First-principles data

r2SCAN meta-GGA predicts that neutral V_In (next to 12 Sr) in monoclinic Sr7In3O2 (space group #10) (24-atom supercell, referenced to the pure elements) has a formation energy of 2.74 eV.
HSE06 hybrid DFT predicts that neutral V_Br (next to 1 Pt) in tetragonal Cs2PtHgBr6 (space group #139) (30-atom supercell, referenced to the pure elements) (remark: doubtful: it includes the strain energy of another functional's geometry) has a formation energy of 2.83 eV.
r2SCAN meta-GGA predicts that a neutral H vacancy in K2NaRhH6 (space group P-3m1) (30-atom cell, from the pure elements) has a formation energy of 1.37 eV.
r2SCAN meta-GGA gives neutral Vac_C (site 3 of 4) in triclinic Ta7VC8 (space group #2) (32-atom supercell, referenced to the pure elements) a formation energy of 0.71 eV.
PET-OMAD-S (machine-learned potential) gives neutral V_Sn (site 4 of 4) in tetragonal Sn8GeSi7 (space group #81) (32-atom supercell, referenced to the pure elements) a formation energy of 1.40 eV.
MACE-MPA-0+D3(BJ) (machine-learned potential) predicts that neutral V_Al in rhombohedral KAlC2O6 (space group #148) (40-atom supercell, referenced to the pure elements) has a formation energy of 10.83 eV.
SCAN predicts that a neutral Rh-on-Au antisite (next to 5 Au and 5 Hf) in Hf2RhAu3 (space group P4mm) (24-atom cell, from the pure elements) (remark: doubtful: it includes the strain energy of another functional's geometry) has a formation energy of -0.39 eV.
SevenNet-l3i5 (machine-learned potential) gives neutral V_H in rhombohedral LiF2H (space group #166) (32-atom supercell, referenced to the pure elements) a formation energy of 3.15 eV.